Calculated properties

GaEt3 adsorbed on bare Pt(111), undissociated, 0.94 molecules/nm² / r2SCAN+rVV10 (remark: at best metastable, as a reacted form is lower in r2SCAN+rVV10) / shortest bond from adsorbate Ga to surface Pt 2.69 Å / largest change in Ga-C bond length on adsorption 0.030 Å / largest change in C-H bond length on adsorption 0.020 Å